Calculated properties

1. Si, Co_i-In_Si associate, charge state 0, S = 1, approximately C_3v symmetry: PBEsol on HSE06 geometries N↑ − N↓ summed over all Co atoms 1.29 electrons, N↑ − N↓ summed over all In atoms 0.10 electrons, N↑ − N↓ summed over all Si atoms 0.61 electrons